Simulation summary

compound	functional	remark	minimum energy thermochemically required for the reaction at 0 K [eV]
the gas-phase dissociative electron attachment e⁻ + MoF5Cl → MoF5⁻ + Cl	B2GP-PLYP-D3(BJ)//ωB97X-D3(BJ)	not checked against measurements	-1.09